First-principles data

We ran r2SCAN on Ba₂RbIO₆ in R3̄ and found that its splitting of the top two valence bands is 0.15 eV.
We ran r2SCAN on AlTcSi in P4/nmm and found that its splitting of the top two valence bands is 0.07 eV.